We ran optB88-vdW on TiO2(B) (C2/m) (+2.4% biaxial strain in the (010) plane) and found that its energy relative to the unstrained structure is 12.76 meV atom⁻¹ and its ⟨σ∥⟩ (tension positive) is 6.636 GPa.

We ran DFT-PBE on CrSi2 (P6422) and found that its computed smallest valence-to-conduction band gap at the same k-point is 0.547 eV. In experiments on it, the smallest direct gap is 0.67 eV (optical absorption).